{"compound": "CrMnGa", "space_group": "#107", "method": "r2SCAN", "orbital-resolved DOS at EF for Cr 3d (eV⁻¹ per Cr atom)": 0.70, "orbital-resolved DOS at EF for Mn 3d (eV⁻¹ per Mn atom)": 0.45, "orbital-resolved DOS at EF for Ga 4s (eV⁻¹ per Ga atom)": 0.055, "orbital-resolved DOS at EF for Ga 4p (eV⁻¹ per Ga atom)": 0.27}
{"compound": "YCu4Ge2", "space_group": "P42/mnm", "method": "r2SCAN", "imaginary part of the dielectric constant due to interband transitions at 3 eV": 11, "imaginary part of the dielectric constant due to interband transitions at 5 eV": 8.7}
{"compound": "PdPtZn4", "space_group": "#12", "method": "r2SCAN", "CIELAB lightness": 82, "colour parameter a*": 1, "b*": 13, "chroma C*": 13}
{"compound": "Li2CoIn8", "space_group": "#123", "method": "r2SCAN", "density of electronic states at εF [per eV per atom]": 0.35}
{"compound": "Tl2PbCr2O8", "space_group": "R-3m", "method": "r2SCAN", "calculated volumetric deformation potential of the energy gap [eV]": 3.56, "calculated slope of the minimum direct gap vs. ln(V/V0) [eV]": 1.83}
{"compound": "MgAu4Zn2Al", "space_group": "R-3m", "method": "r2SCAN", "C11 [GPa]": 177, "C12 [GPa]": 105, "C13 [GPa]": 81.7, "C33 [GPa]": 186, "C44 [GPa]": 18.3, "C14 [GPa]": -18.4}
{"compound": "Zr2Ir3Ge", "space_group": "#166", "method": "r2SCAN", "orbital-resolved DOS at EF for Zr 4d (eV⁻¹ per Zr atom)": 0.58, "orbital-resolved DOS at EF for Ir 5d (eV⁻¹ per Ir atom)": 0.33, "orbital-resolved DOS at EF for Ge 4s (eV⁻¹ per Ge atom)": 0.042, "orbital-resolved DOS at EF for Ge 4p (eV⁻¹ per Ge atom)": 0.21}
{"compound": "C24H30O18P6Tb2", "space_group": "#2", "method": "r2SCAN+rVV10", "energy separation between the two highest valence bands [eV]": 0.18}
{"compound": "MgHf4InC2", "space_group": "#187", "method": "r2SCAN", "imaginary part of the dielectric constant due to interband transitions at 0.5 eV": 28, "imaginary part of the dielectric constant due to interband transitions at 0.75 eV": 29, "imaginary part of the dielectric constant due to interband transitions at 1 eV": 25, "imaginary part of the dielectric constant due to interband transitions at 1.25 eV": 19, "imaginary part of the dielectric constant due to interband transitions at 1.5 eV": 19, "imaginary part of the dielectric constant due to interband transitions at 2 eV": 14}
{"compound": "HgBr2", "space_group": "#36", "method": "r2SCAN+rVV10", "mean net atomic charge of Hg from Bader analysis [e]": 0.72, "mean net atomic charge of Br from Bader analysis [e]": -0.36}
{"compound": "BiNi2BP2O10", "space_group": "#11", "method": "r2SCAN+U", "mean net atomic charge of Bi from Bader analysis [e]": 2.07, "mean net atomic charge of Ni from Bader analysis [e]": 1.42, "mean net atomic charge of B from Bader analysis [e]": 2.45, "mean net atomic charge of P from Bader analysis [e]": 3.89, "mean net atomic charge of O from Bader analysis [e]": -1.51}
{"compound": "CaPtSn2", "space_group": "#11", "method": "r2SCAN", "density of electronic states at εF [per eV per atom]": 0.39}